crystal; space group; system; functional; remark; result
Au; -; (111)-oriented film, thickness ≈ 9 Å, Fe substituted for the outermost Au; PBEsol; -; "spin polarization P close to the Fermi level -57.84 %; maximum local spin moment 3.224 μ_B"
Al2AsPO8; P222; neutral O interstitial, 24-atom cell, from the pure elements; r2SCAN; doubtful: it includes the strain energy of another functional's geometry; E_form 0.96 eV
Li1 N2 P1; I-42d, #122; (110) face, 6.4 Å thick; PBE; -; surface energy σ 1.82 J m-2
Ge1 Si1 W1; I4mm, #107; (110) face, 7.0 Å thick; PBE; -; electronic density of states near the Fermi level (within about 0.2 eV) 0.620 states/eV per atom
LuRu2Si2; I4/mmm; neutral Lu vacancy, 25-atom cell, from the pure elements; r2SCAN; doubtful: it includes the strain energy of another functional's geometry; E_form 4.85 eV
Al5 Ga1 P2 Sb4; Cm, #8; -; PBEsol; -; "unit cell dimension a 15.48 Å; b 4.179 Å; c-axis lattice parameter 10.02 Å"
Ge2 Si1 Sn1; Pmn21, #31; (100) face, H-capped slab of thickness 6.2 Å; PBE; -; VBM depth below vacuum 4.68 eV
tetragonal PbTiO3; P4mm; Zr substituting for Ti, 1 in 6; PET-OMat-S+D3(BJ) (machine-learned potential); doubtful: it relaxed to a cell whose proportions differ from the given one's by over 8%; energy of substitution -0.82 eV
Zr2W2C3; R3m; neutral C interstitial, 28-atom cell; PBEsol; -; electronic density of states near the Fermi level (within about 0.4 eV) 0.352 states/eV per atom
Cu1 O2 Zn1; -; (110)-oriented film, ~8 Å thick ({110} of the parent tetragonal lattice); HSE03; doubtful: this k-mesh is coarse for a metal; electron affinity 4.73 eV
Sb2 Sn1 Te4; R-3m, #166; 2D sheet, 1 monolayer; rVV10; -; heat of formation -0.11 eV atom⁻¹
Ga2 Hf1; I41/amd, #141; (001) face, 6.3 Å thick; PET-OMAD-S (machine-learned potential); -; surface energy σ 1.37 J m-2